| formula | space group | theory | result |
|---|---|---|---|
| CHfZr2 | Fddd, orthorhombic | r2SCAN | magnetic moment per atom 0.00 μ_B/atom |
| Al2HfSe5 | C2/m, monoclinic | r²SCAN+rVV10 | average volume per atom 26.2 A^3/atom |
| Hg2InLiS4 | I-42m, tetragonal | r²SCAN+rVV10 | heat of formation -0.66 eV/atom |
| CaPbO3 (calcium metaplumbate) | Pnma, orthorhombic | r2SCAN | elastic shear modulus 58 GPa; modulus of elasticity in tension 151 GPa |